First-principles data

With optB86b-vdW, we obtain for orthorhombic FeSi2 (space group Cmce) a net spin moment of 0.0 Bohr magnetons per atom.
Calculations on orthorhombic CsGdHgSe3 (space group Cmcm) with r2SCAN+rVV10 (remark: in its own antiferromagnetic order) yield a net spin moment of 0.0 Bohr magnetons per atom.
With B3LYP, we obtain for fcc Ir a net spin moment of 0.0 Bohr magnetons per atom.
With PBE+U, we obtain for Mo2S3 (space group P21/m) (remark: in its own antiferromagnetic order) a net spin moment of 0.0 Bohr magnetons per atom.
Calculations on MnGa4 (space group Im-3m) with rVV10 (remark: in its own antiferromagnetic order) yield a net spin moment of 0.0 Bohr magnetons per atom.
Calculations on monoclinic Eu2O2(SO4) (space group C2/c) with B3LYP yield a net spin moment of 1.3 Bohr magnetons per atom.
Calculations on C40 VSi2 (space group P6422) with AM05 yield a net spin moment of 0.0 Bohr magnetons per atom.
Calculations on α-KYbW2O8 with vdW-DF2 (remark: in its own antiferromagnetic order) yield a net spin moment of 0.0 Bohr magnetons per atom.